crystal, space group, system, method, "near-Fermi-level density of states (DOS, window half-width ≈ 0.2 eV) [states/eV per atom]"
tetragonal PdPb2, I4/mcm, -, DFT-LDA, 0.503
tetragonal Y5Cu4Ga, P4/mmm, -, HSE12s, 0.522
HfZr2N, R-3m, "(11-20) surface, 9.6 Å film", DFT-LDA, 1.135
Au4CuGa, Cmmm, "(100) surface, 8.3 Å film", AM05, 0.296
Ag2Te2Se, C2/m, "(100) surface, 10.4 Å film", GGA-PBEsol, 0.429
Sc2TeSe, R-3m, "(11-20) surface, 13.8 Å film", HSE, 0.423
rhombohedral MgSc4PdCu2, R-3m, -, DFT-LDA, 0.816
Zr5C2N3, I4/mmm, "(110) surface, 4.6 Å film", r²SCAN+rVV10, 0.438